First-principles data

| Formula | Case | Method | Remark | Result |
|---|---|---|---|---|
| antipolar orthorhombic (Pbca) ZrO2 with La on 3.12% of the cation sites and Ta on 3.12% of the cation sites | stress-free, one quasi-random Zr30LaTaO64 cell | r2SCAN+rVV10 | - | CN_eff(La) 6.9; mean bond length around La 2.375 Å; CN_eff(Zr) 6.8; mean bond length around Zr 2.150 Å; CN_eff(Ta) 6.7; mean bond length around Ta 2.051 Å |
| Pca2₁ Hf$_{0.5}$Zr$_{0.5}$O$_2$ with 6.25% La on cation sites, compensated by vacancies on 1.56% of O sites | (001) film, biaxial strain ε = 0%, one quasi-random cation arrangement in a Hf$_{15}$Zr$_{15}$La$_2$O$_{63}$ cell | r2SCAN+rVV10 | - | CN_eff(La) 6.5; mean bond length around La 2.393 Å; CN_eff(Hf) 6.7; mean bond length around Hf 2.133 Å; CN_eff(Zr) 6.5; mean bond length around Zr 2.141 Å |
| oxygen-deficient antipolar Pbca ZrO$_2$ with cation fractions of 12.5% La and 6.25% Ce compensated by vacancies at 3.12% of the oxygen positions | fully relaxed Zr$_{26}$La$_4$Ce$_2$O$_{62}$ supercell, one special quasi-random structure | r2SCAN+rVV10 | the antipolar phase is strongly distorted | CN_eff(La) 7.0; mean bond length around La 2.421 Å; CN_eff(Zr) 6.6; mean bond length around Zr 2.149 Å; CN_eff(Ce) 7.4; mean bond length around Ce 2.326 Å |
| tetragonal (P42/nmc) HfO$_2$ co-doped with La on 3.12% and Al on 3.12% of the cation sites, with compensating vacancies on 1.56% of the O sites | fully relaxed Hf$_{30}$LaAlO$_{63}$ supercell, one special quasi-random structure | r2SCAN+rVV10 | the tetragonal cell is distorted, and is tetragonal only on average | CN_eff(La) 8.9; mean bond length around La 2.516 Å; CN_eff(Hf) 6.7; mean bond length around Hf 2.134 Å; CN_eff(Al) 4.5; mean bond length around Al 1.861 Å |